r²SCAN+rVV10 gives the reaction CF3COOH → C2HO2F3(CH3)* (in which the surface's Si-C bond parts, with what it took from the surface in brackets) on methylated a-SiO₂ representing SiOCH, with surface densities of 2.8 nm⁻² for Si-CH₃ and 1.4 nm⁻² for OH (surface cell area 1.45 nm²) (remark: one patch of a glass that a learned potential made; the slab may have a lower form) a Bader charge of the reacting Si atom at the transition state of 3.27 e and a Bader charge of the reacting O atom at the transition state of -1.38 e. r²SCAN+rVV10 gives the reaction N-SiH2(NEt2)* + H → N-SiH2* + HNEt2 (ligand's removal by a hydrogen atom; following N-H* + SiH2(NEt2)2 → N-SiH2(NEt2)* + HNEt2; the grafted Si is bonded to one NH of the surface) on NH₂/NH-terminated β-Si₃N₄(0001) (6.0 NH₂ nm⁻², 6.0 NH nm⁻²) (1.50 nm² supercell) (remark: the saddle covers only part of the step) a Bader charge of the reacting Si atom at the transition state of 2.98 e, a Bader charge of the reacting N atom at the transition state of -1.38 e and a Bader charge of the reacting H atom at the transition state of -0.12 e. r²SCAN+rVV10 gives the reaction O-H* + SiMe3(NMe2) → O-SiMe3* + HNMe2 (first ligand exchange) on hydroxylated rutile SnO2(110), with 4.7 terminal OH and 4.7 bridging OH per nm² (1.29 nm² cell) (remark: sensitive to the slab's thickness; the saddle covers only a later part of the step) a Bader charge of the reacting Si atom at the transition state of 2.96 e and a Bader charge of the reacting N atom at the transition state of -1.25 e. r²SCAN+rVV10 gives the reaction SiMe3(NMe2) → SiMe3* + NMe2* (dissociative adsorption) on Ag(111) surface, no adsorbates or surface termination groups (1.15 nm² supercell) a Bader charge of the reacting Si atom at the transition state of 2.34 e and a Bader charge of the reacting N atom at the transition state of -1.03 e. r²SCAN+rVV10 gives the reaction Si-H* + MoOCl4 → Si-Cl* + MoHOCl3 on 4H-SiC(0001), with one H on each top Si atom (0.98 nm² cell) (remark: on the hexagonally stacked one of this polytype's two terraces) a Bader charge of the reacting Si atom at the transition state of 2.71 e, a Bader charge of the reacting H atom at the transition state of -0.51 e, a Bader charge of the reacting Mo atom at the transition state of 2.35 e and a Bader charge of the reacting Cl atom at the transition state of -0.61 e.